First-principles data

| formula | space group | system | theory | d(H···O) to the closest acceptor that O–H points towards [Å] | D···A distance (O–H···O, nearest acceptor faced by the bond) [Å] | ∠O–H···O (nearest acceptor faced by O–H) [degrees] |
|---|---|---|---|---|---|---|
| InGaZnO$_{4}$ | P2/m | zinc vacancy defect next to a hydrogen interstitial, Ga and Zn ordered in rows, charge -1, Cs symmetry, atom: the defect's H, with 1 O as neighbours | r²SCAN | 2.31 | 2.96 | 123 |